1. tetragonal NbSiAs (space group P4/nmm), substitutional indium impurity at the silicon site (In_Si), site fraction 1/8: SevenNet-0 (machine-learned potential) substitution energy E_sub 1.96 eV
2. rutile-type VF2 (001) surface, 6.5 Å slab: PBEsol ⟨dNN⟩ 1.993 Å, slab thickness d between the centres of the outermost atoms 4.755 Å, separation of the closest pair of atoms 1.982 Å
3. tetragonal ordered Sn0.25Si0.25Ge0.5 (space group P-4m2), neutral tin antisite on the germanium site (Sn_Ge), 32 atoms per supercell, pure elements as reference: SevenNet-0 (machine-learned potential) formation energy E_f 0.34 eV
4. tetragonal BaSr2Sc2S6 (space group I4mm): PBEsol (remark: doubtful: the cell and its end members may not have kept one structure) mixing energy relative to Ba3Sc2S6 and Sr3Sc2S6 in the Fmmm structure -4.724 meV/atom